Within DFT (r2SCAN), LaY2Ru (Pnma, #62) is found to have a total magnetic moment per atom of 0.06 μ_B/atom.